Simulation summary

Calculations on WCrGe2Si2 (space group Amm2) (-1% isotropic strain within the (100) plane) with DFT (LDA) yield an energy relative to the unstrained cell of 4.183 meV/atom and a mean in-plane stress, positive in tension of -5.320 GPa.
Calculations on Mg4MnO5 (space group I4/mmm) with rigid-ion Morse (force field) yield a bulk modulus of 158 GPa.
With DFT-PBE, we obtain for Tm2Fe12Co5 (space group R-3m) an energy of formation of -0.05 eV per atom.
Calculations on Li2CoHfF8 (space group I-4) with PBE+U yield a lattice constant a of 5.029 Å and a lattice constant c of 10.38 Å.
With optB88-vdW, we obtain for Ge4SSeTe2 (space group Pm) a hole mass (harmonic mean over directions) of 0.259 m_e, a shear modulus (Hill average) of 19.03 GPa, a Young's modulus (Hill average) of 48.01 GPa and a Poisson's ratio (Hill average) of 0.262.
Experiment gives MgO (Fm-3m) a bulk modulus of 162 GPa (300 K). Calculations on MgO (space group P63mc) with DFT-PBE yield a bulk modulus of 114 GPa.
Calculations on CoNi2Pt (space group P2/m) with DFT-PBEsol yield a volume of 11.8 Å³ per atom.
Calculations on Sr3ZrTi2O9 (space group P-3m1) (ε_[0001] = +3%, uniaxial) with DFT (LDA) yield a mean transverse strain of -0.814 %.
Calculations on Ag3Cu3Bi2 (space group Pmm2) (-3% isotropic strain within the (001) plane) with DFT-PBE yield a longest distance from Ag to its first shell of neighbours of 3.465 Å and a strain normal to the (001) plane of 4.789 %.
Calculations on In3AlSb2As2 (space group C2) (+0.8% biaxial strain in the (100) plane) with WC yield a calculated band gap of 0.00 eV.
With RPBE+D3, we obtain for CuAu-ordered In0.5Ga0.5P (space group P-4m2) a volume of 23.5 Å³ per atom.
Calculations on YGaAl2N4 (space group P-42m) with DFT-PBE (remark: without LO-TO splitting) yield a top optical phonon of 687 cm⁻¹.